DFT results

Ga2Pd4Sc3 [No. 12] by r²SCAN -> Bader volume averaged over Sc sites 11.3 Å^3, Bader volume averaged over Pd sites 22.4 Å^3, Bader volume averaged over Ga sites 17.0 Å^3
AuLa3Zn3 [No. 44] by r²SCAN -> Bader volume averaged over La sites 26.0 Å^3, Bader volume averaged over Au sites 27.9 Å^3, Bader volume averaged over Zn sites 23.9 Å^3
Cu3SeAt [Cm] by r2SCAN+rVV10 -> Bader volume averaged over Cu sites 13.3 Å^3, Bader volume averaged over Se sites 25.1 Å^3, Bader volume averaged over At sites 39.6 Å^3
AsSTm [No. 62] by r²SCAN -> Bader volume averaged over Tm sites 14.1 Å^3, Bader volume averaged over As sites 21.6 Å^3, Bader volume averaged over S sites 24.0 Å^3
Cu4FeNi15 [No. 123] by r²SCAN -> Bader volume averaged over Fe sites 9.9 Å^3, Bader volume averaged over Ni sites 10.8 Å^3, Bader volume averaged over Cu sites 10.5 Å^3
Co3Ge4NiY2 [No. 115] by r²SCAN -> Bader volume averaged over Y sites 14.8 Å^3, Bader volume averaged over Co sites 14.4 Å^3, Bader volume averaged over Ni sites 14.3 Å^3, Bader volume averaged over Ge sites 17.4 Å^3
Sr2Pt2Al [C2/c] by r²SCAN -> Bader volume averaged over Sr sites 19.4 Å^3, Bader volume averaged over Pt sites 32.6 Å^3, Bader volume averaged over Al sites 14.8 Å^3
AlMnNiRu [No. 216] by r²SCAN -> Bader volume averaged over Mn sites 10.3 Å^3, Bader volume averaged over Ni sites 14.0 Å^3, Bader volume averaged over Ru sites 20.6 Å^3, Bader volume averaged over Al sites 5.8 Å^3
Ni5Pt2Zn2 [No. 2] by r²SCAN -> Bader volume averaged over Ni sites 10.9 Å^3, Bader volume averaged over Pt sites 17.2 Å^3, Bader volume averaged over Zn sites 10.7 Å^3
Cs3NpPm3S8 [No. 166] by r2SCAN+rVV10 -> Bader volume averaged over Cs sites 37.1 Å^3, Bader volume averaged over Pm sites 18.7 Å^3, Bader volume averaged over Np sites 19.3 Å^3, Bader volume averaged over S sites 33.9 Å^3
MgNiMnF6 [P-31c] by r2SCAN+U -> Bader volume averaged over Mg sites 4.4 Å^3, Bader volume averaged over Ni sites 8.7 Å^3, Bader volume averaged over Mn sites 10.2 Å^3, Bader volume averaged over F sites 13.5 Å^3
La2P3Rh4Sc [No. 115] by r²SCAN -> Bader volume averaged over La sites 19.9 Å^3, Bader volume averaged over Sc sites 10.7 Å^3, Bader volume averaged over Rh sites 18.5 Å^3, Bader volume averaged over P sites 17.5 Å^3
As2Co6MgP2 [No. 38] by r²SCAN -> Bader volume averaged over Mg sites 5.4 Å^3, Bader volume averaged over Co sites 10.9 Å^3, Bader volume averaged over As sites 15.4 Å^3, Bader volume averaged over P sites 15.2 Å^3
ErK3S6Tb2 [No. 12] by r2SCAN+rVV10 -> Bader volume averaged over K sites 20.6 Å^3, Bader volume averaged over Tb sites 16.2 Å^3, Bader volume averaged over Er sites 14.9 Å^3, Bader volume averaged over S sites 32.6 Å^3
DyAlO3 [Pnma] by r²SCAN -> Bader volume averaged over Dy sites 12.5 Å^3, Bader volume averaged over Al sites 3.1 Å^3, Bader volume averaged over O sites 11.7 Å^3
Mo2Ni8Pd [No. 12] by r²SCAN -> Bader volume averaged over Mo sites 13.2 Å^3, Bader volume averaged over Ni sites 11.1 Å^3, Bader volume averaged over Pd sites 14.9 Å^3
FeMnRhSi [No. 216] by r²SCAN -> Bader volume averaged over Mn sites 9.6 Å^3, Bader volume averaged over Fe sites 11.2 Å^3, Bader volume averaged over Rh sites 16.1 Å^3, Bader volume averaged over Si sites 11.8 Å^3
S2SeTeW2 [No. 156] by r2SCAN+rVV10 -> Bader volume averaged over W sites 14.1 Å^3, Bader volume averaged over Te sites 26.7 Å^3, Bader volume averaged over Se sites 23.7 Å^3, Bader volume averaged over S sites 22.0 Å^3
PbRa4S5 [No. 79] by r2SCAN+rVV10 -> Bader volume averaged over Ra sites 32.0 Å^3, Bader volume averaged over Pb sites 29.1 Å^3, Bader volume averaged over S sites 36.6 Å^3
C10H10Cl2O3 [No. 4] by r2SCAN+rVV10 -> Bader volume averaged over C sites 9.0 Å^3, Bader volume averaged over H sites 5.1 Å^3, Bader volume averaged over O sites 16.4 Å^3, Bader volume averaged over Cl sites 28.3 Å^3
Ca2Ni12P7 [No. 174] by r²SCAN -> Bader volume averaged over Ca sites 11.5 Å^3, Bader volume averaged over Ni sites 10.8 Å^3, Bader volume averaged over P sites 14.9 Å^3
Tl5Te3 [I4/mcm] by r2SCAN+rVV10 -> Bader volume averaged over Tl sites 28.3 Å^3, Bader volume averaged over Te sites 37.5 Å^3
FeRu2W [No. 123] by r²SCAN -> Bader volume averaged over W sites 13.8 Å^3, Bader volume averaged over Fe sites 10.5 Å^3, Bader volume averaged over Ru sites 15.2 Å^3
Mg4S5Sc [No. 139] by r²SCAN -> Bader volume averaged over Mg sites 5.6 Å^3, Bader volume averaged over Sc sites 10.9 Å^3, Bader volume averaged over S sites 28.6 Å^3